Computed values

Ni2Al3 (No. 164), one O atom captured by the Al monovacancy, the lowest of the inequivalent Al sites, O next to 3 Al, one Ni atom moved from its own site to a site of Al, including the vacancy's formation, O taken from O2 gas, removed Al referred to the pure element by DFT (r2SCAN) (remark: not checked against measurements) → solution energy without ZPE correction -0.13 eV, ZPE-corrected solution energy -0.11 eV
amorphous Si3N4 with one added Ru atom, q = -1, EF = Eg/2 above the VBM, average of the lowest-energy sites of all cells by DFT (r2SCAN) (remark: not checked against measurements; a learned potential made the glass; the guest binds to a flaw of the glass in some cells) → solution energy relative to bulk Ru 2.36 eV, solution energy with a gas-phase Ru atom as reference -3.91 eV
amorphous Ta3N5 with one added Li atom, q = +1, EF = Eg/2 above the VBM, average of the lowest-energy sites of all cells by PBEsol on r2SCAN geometries (remark: not checked against measurements; a learned potential made the glass) → solution energy relative to bulk Li -2.80 eV, solution energy with a gas-phase Li atom as reference -4.48 eV
NiAl (No. 221), palladium replacing aluminum by DFT (r2SCAN) (remark: not checked against measurements) → defect formation energy of dissolved Pd, chemical potentials fixed by bulk Pd and bulk Al 1.01 eV
TiAlN2 (No. 141), zinc replacing nitrogen, ordered phase of the alloy by PBEsol on r2SCAN geometries (remark: not checked against measurements) → dissolution energy of Zn with bulk Zn and N2 as reference states 9.14 eV
amorphous AlN with one added Mo atom, q = +2, EF = Eg/2 above the VBM, average of the lowest-energy sites of all cells by PBEsol on r2SCAN geometries (remark: not checked against measurements; a learned potential made the glass) → solution energy relative to bulk Mo 3.34 eV, solution energy with a gas-phase Mo atom as reference -3.78 eV
Ni2Si (Pnma), F trapped at a vacancy of Si, F next to 10 Ni, including the vacancy's formation, F taken from HF with release of H2, removed Si referred to the pure element by DFT (r2SCAN) (remark: not checked against measurements) → solution energy without ZPE correction 3.87 eV, ZPE-corrected solution energy 3.78 eV
Si32C16O48H32 model of organosilicate glass (SiCOH) in which one bridge in four is CH2, one CO2 molecule, lowest-energy interstitial site of one cell, centre 2.7 Å from the nearest pristine host atom, shortest contact with the host O···H 2.53 Å by PBE0-D3(BJ) on r2SCAN+rVV10 geometries (remark: not checked against measurements; the glass is a bond-switching model) → E(host + dissolved gas) − E(host) − E(free gas) -0.40 eV
interstitial Mg in organosilicate glass (SiCOH) where methyl groups number one-third of the Si atoms, q = +1, EF = Eg/2 above the VBM, average of the lowest-energy sites of all cells by HSE06 on r2SCAN geometries (remark: not checked against measurements; the glass is a bond-switching model) → solution energy with a gas-phase Mg atom as reference -0.76 eV
CuAl2 (No. 140), one N atom captured by the Al monovacancy, N adjacent to 4 Al, including the cost of creating the vacancy, NH3 as N source with H2 as by-product, elemental reservoir for the removed Al by r2SCAN+rVV10 on rescaled r2SCAN geometries (remark: not checked against measurements) → solution energy without ZPE correction 0.62 eV, solution energy E_sol with r²SCAN ZPE 0.21 eV
TaN (No. 187), one H atom captured by the N monovacancy, H coordination: 6 Ta + 2 N, incl. E_f of the N vacancy, μ_H from H2(g), μ_N from elemental N by PBEsol on rescaled r2SCAN geometries (remark: not checked against measurements) → solution energy without ZPE correction 5.26 eV, solution energy E_sol with r²SCAN ZPE 5.23 eV
an extra Au atom in amorphous As2Se3, charge -1, Fermi level at mid-gap, mean over cells' lowest sites by PBEsol on r2SCAN geometries (remark: not checked against measurements; a learned potential made the glass; the guest binds to a flaw of the glass in some cells) → solution energy relative to bulk Au 0.10 eV, solution energy with a gas-phase Au atom as reference -3.63 eV
Al3Sc (No. 221), gold replacing aluminum, chemical-potential range limited by precipitation of the pure elements or by vacancies forming spontaneously, without other compounds as competing phases by optB86b-vdW on r2SCAN geometries (remark: not checked against measurements) → Au impurity formation energy in the Al-rich limit, referenced to bulk Au -0.72 eV, Au impurity formation energy in the Sc-rich limit, referenced to bulk Au -1.36 eV
low-density non-crystalline SiO2, one Ar atom, lowest-energy interstitial site of one cell, centre 3.52 Å from the nearest pristine host atom, shortest contact with the host Ar···O 3.52 Å by r2SCAN on r2SCAN+rVV10 geometries (remark: not checked against measurements; the glass is a bond-switching model) → E(host + dissolved gas) − E(host) − E(free gas) -0.08 eV
WSi2 (No. 139), tin replacing silicon by DFT (r2SCAN) (remark: not checked against measurements; may not be converged with the cell's size) → defect formation energy of dissolved Sn, chemical potentials fixed by bulk Sn and bulk Si 2.29 eV
Mo3Si (No. 223), one F atom captured by the Mo monovacancy, 3 Mo and 3 Si around the F atom, energy to form the vacancy counted, F2 gas as the F source, removed Mo placed in a pure Mo reservoir by DFT (r2SCAN) (remark: not checked against measurements) → solution energy without ZPE correction 0.88 eV, ZPE-corrected solution energy 0.90 eV
Mo (Im-3m), interstitial F, most stable site, F next to 4 Mo, F taken from F2 gas by RPBE on rescaled r2SCAN geometries (remark: not checked against measurements) → solution energy without ZPE correction 1.98 eV, solution energy E_sol with r²SCAN ZPE 2.04 eV
an extra Ir atom in hydrogenated amorphous silicon nitride (SiN:H) with 20% H, charge +3, Fermi level at mid-gap, mean over cells' lowest sites by DFT (r2SCAN) (remark: not checked against measurements; the glass is a bond-switching model; the glass settled further in some cells) → solution energy relative to bulk Ir 6.51 eV, solution energy with a gas-phase Ir atom as reference -0.60 eV
amorphous Ru80P20 with one added Rh atom, initially placed in the largest voids and relaxed, averaged over sites by PBEsol on r2SCAN geometries (remark: not checked against measurements; a learned potential made the glass) → solution energy relative to bulk Rh 0.37 eV
an extra Ti atom in amorphous Ti42C17N41, relaxed from the largest voids, mean over sites by PBEsol on r2SCAN geometries (remark: not checked against measurements; a learned potential made the glass) → solution energy relative to bulk Ti -2.53 eV
extra Zn atom in amorphous fluorosilicate glass (SiOF) with 7% F, q = +2, EF = Eg/2 above the VBM, average of the lowest-energy sites of all cells by DFT (r2SCAN) (remark: not checked against measurements; the glass is a bond-switching model) → solution energy relative to bulk Zn 3.12 eV, solution energy with a gas-phase Zn atom as reference 1.64 eV
single Cu impurity in OSG (SiCOH) with a CH3/Si ratio of 1, q = +1, EF = Eg/2 above the VBM, average of the lowest-energy sites of all cells by DD-PBE0 on r2SCAN geometries (remark: not checked against measurements; the glass is a bond-switching model) → solution energy with a gas-phase Cu atom as reference -1.52 eV
additional copper atom in an a-C:H matrix with 36 atomic percent hydrogen, q = +1, EF = Eg/2 above the VBM, average of the lowest-energy sites of all cells by DD-PBE0 on r2SCAN geometries (remark: not checked against measurements; the glass is a bond-switching model; the glass settled further in some cells) → solution energy with a gas-phase Cu atom as reference -1.02 eV
borophosphosilicate glass (Si28B6P4O75, B:P:Si = 3:2:14), one Xe atom, lowest-energy interstitial site of one cell, centre 2.86 Å from the nearest pristine host atom, shortest contact with the host Xe···O 3.22 Å by PBE0-D3(BJ) on r2SCAN+rVV10 geometries (remark: not checked against measurements; the glass is a bond-switching model) → E(host + dissolved gas) − E(host) − E(free gas) -0.03 eV
WC (P-6m2), Cu on C's site by PBEsol on r2SCAN geometries (remark: not checked against measurements) → solution energy of Cu relative to bulk Cu and diamond 6.39 eV
an extra Li atom in amorphous Si4O5N2, charge +1, Fermi level at mid-gap, mean over cells' lowest sites by HSE06 on r2SCAN geometries (remark: not checked against measurements; a learned potential made the glass) → solution energy with a gas-phase Li atom as reference -3.03 eV
amorphous phase of Ta2O5, one He atom, lowest-energy interstitial site of one cell, centre 2.41 Å from the nearest pristine host atom, shortest contact with the host He···O 2.46 Å by r2SCAN+rVV10 (remark: not checked against measurements; a learned potential made the glass) → E(host + dissolved gas) − E(host) − E(free gas) 0.04 eV, ZPE correction to the solution energy 0.04 eV
W (Pm-3n), interstitial Cu by optB86b-vdW on r2SCAN geometries (remark: not checked against measurements) → solution energy of Cu relative to bulk Cu 5.75 eV
Ta4N3 (No. 139), aluminum at an interstitial site, ordered phase of the alloy by PBEsol on r2SCAN geometries (remark: not checked against measurements) → solution energy of Al relative to bulk Al 5.76 eV
In_i in a-SiN:H ([H] = 20 at.%), q = +2, EF = Eg/2 above the VBM, average of the lowest-energy sites of all cells by r2SCAN+rVV10 on r2SCAN geometries (remark: not checked against measurements; the glass is a bond-switching model; the guest binds to a flaw of the glass in some cells) → solution energy relative to bulk In 3.02 eV, solution energy with a gas-phase In atom as reference 0.38 eV
amorphous Al2O3 with one added Pb atom, q = +4, EF = Eg/2 above the VBM, average of the lowest-energy sites of all cells by PBEsol on r2SCAN geometries (remark: not checked against measurements; a learned potential made the glass) → solution energy relative to bulk Pb 6.49 eV, solution energy with a gas-phase Pb atom as reference 3.14 eV
an extra Na atom in organosilicate glass (SiCOH) with two methyl groups to three Si, charge +1, Fermi level at mid-gap, mean over cells' lowest sites by HSE06 on r2SCAN geometries (remark: not checked against measurements; the glass is a bond-switching model) → solution energy with a gas-phase Na atom as reference -2.54 eV